First-principles data

SbAsP6 (No. 146); r2SCAN+D4; average volume per atom: 21.5 Å³/atom